Calculated properties

At the PBEsol ΔSCF on r²SCAN+rVV10 geometries level, an O atom (bonded to C, and to Ta of the surface) of intact adsorbed CF3COOH on bare, distorted (100) surface of cubic TaN (areal coverage of 0.65 per square nanometer) (remark: not checked against measurements; the thin slab distorts; the surface is metastable, as it has a lower form; the slab is probably too thin, so it may be 0.4 eV off) shows an O 1s BE shift (after adding the work function of the surface without adsorbates, reference: O attached to C in CF₃COOH vapor) of -4.74 eV.
According to r²SCAN+rVV10, the band of the Zn-C stretch of CH3 bonded to Zn (one mode per cell) at the reacting site after the step Zn(CH3)2(g) + H* → ZnCH3* + CH4(g) (at a surface P atom; with one H on each dimer) on H-covered In₀.₅Ga₀.₅P(001) (2×2) (A_cell = 1.3 nm²) (remark: the product may have lower forms) has an average interatomic distance in the bonds that stretch of 1.916 Å and a Cartesian spring constant between the bonded atoms along the internuclear axis of 12.8 eV/Å².
According to PBEsol ΔSCF on r²SCAN geometries, a complex of aluminum replacing silicon and fluorine replacing oxygen in HfSiO₄ (hafnium silicate) (space group No. 141) (charge 0, atom: Hf with 7 O at 2.05 to 2.28 Å and 1 F at 2.18 Å, 2.2 Å from the defect) (remark: such values missed their lab check, which had only other elements; the frozen core may make Hf's shifts 10 to 20% too large) has a Hf 4f binding energy shift with respect to the pristine bulk of 0.27 eV.
At the LC-ωPBE-D3(BJ)/SMD//B3LYP-D4 with no outer waters and a literature proton hydration energy level, the aqueous deprotonation with ligand loss [Ca(C₅H₇O₂)(H₂O)₅]⁺ → [Ca(C₅H₇O₂)(OH)(H₂O)₃] + H₂O + H⁺ (ligand, in any protonation state: acetylacetonate) (remark: the same calculation in ωB97M-V/SMD missed its lab check; the method's mean absolute error on like measurements is 4.1 log units) shows a pK_a at 25 °C of 16.6.